added V atom in a-W2N, initially placed in the largest voids and relaxed, averaged over sites; RPBE on r²SCAN geometries (remark: the same calculation in r2SCAN missed its lab check; a learned potential made the glass; the glass settled further at some sites; single hops understate the barrier to diffusion); minimum migration energy for one hop: 1.08 eV; formation energy of the saddle-point configuration of the lowest-barrier hop, with μ_V = E(bulk V): 0.41 eV
In atom inserted into amorphous Al2O3, +1 charge state, average over supercells; r²SCAN+rVV10 on r²SCAN geometries (remark: not checked against measurements; a learned potential made the glass; a lower path may be missing); diffusion barrier for 10 Å of travel starting at the global-minimum site: 4.17 eV
the reaction CH3NH* → CH3* + NH* on N-terminated ε-TaN(10-11); harmonic transition-state theory on optB88-vdW//rev-vdW-DF2 (remark: the same calculation in rev-vdW-DF2 missed its lab check on barriers); log₁₀ of the forward rate constant kf (s⁻¹) at 200 °C: 0.0; log₁₀ of the forward rate constant kf (s⁻¹) at 300 °C: 2.3; log₁₀ of the forward rate constant kf (s⁻¹) at 400 °C: 3.9; log10 of the backward rate constant in site⁻¹ s⁻¹ at 300 °C and unit coverages: -8.3
gaseous PtF, name: platinum monofluoride; PBE0-D3(BJ)//ωB97X-D3(BJ) (remark: not checked against measurements; includes a large, rough spin-orbit shift); vertical ionization potential: 9.95 eV; vertical electron detachment energy of the anion: 2.17 eV
Pca2_1 HfO2 (110) slab in vacuum (8 cation layers), top and bottom surfaces each with 1 adsorbed NH3 per 36 Å² cell, polar direction c; PBEsol on r²SCAN+rVV10 geometries (remark: not checked against measurements); surface energy σ (mean of both faces, relative to the crystal and free NH3 at 0 K): 1.0 J m⁻²; relative energy (references: bulk monoclinic P21/c and free NH3, 0 K): 351.8 meV per cation; energy of the uncleaved crystal above the bulk monoclinic phase (space group P21/c): 60.0 meV per cation; adsorption energy per NH3 relative to the bare film (negative if favorable): -1.496 eV
HCOOH* dissociation into HCO* and OH* on Cl-precovered Mo(110) (8.9 Cl/nm²), surface cell area 1.12 nm²; r²SCAN+rVV10//rev-vdW-DF2 (remark: the same calculation in rev-vdW-DF2 missed its lab check on clean surfaces' barriers; the layer rearranges into a higher form than its reference, and a lower one may exist; it binds differently on the clean surface); transition-state energy relative to that on the clean surface, both referenced to the gas phase: 2.08 eV
amorphous In-Ga-Zn oxide (In:Ga:Zn = 3:1:1), O atom (bonded to 1 In, 1 Ga and 1 Zn; to 2 In, 1 Ga and 1 Zn without the defect; 2.56 Å from the defect) at an O vacancy (charge +2; the missing O was bonded to 2 In and 2 Zn; nearest metals Zn at 2.2 Å, Zn at 2.7 Å, In at 2.9 Å, Ga at 3.1 Å and Ga at 3.1 Å); LAK on r²SCAN geometries (remark: such values missed their lab check; a learned potential made the glass); oxygen-17 quadrupolar coupling C_Q: 4.96 MHz
gas-phase ion-pair formation e⁻ + Hf(NEt2)2 → Hf(NEt2)⁺ + NEt2⁻ + e⁻; r²SCAN-D4//ωB97X-D3(BJ) (remark: not checked against measurements); reaction threshold energy from thermochemistry at 0 K: 8.58 eV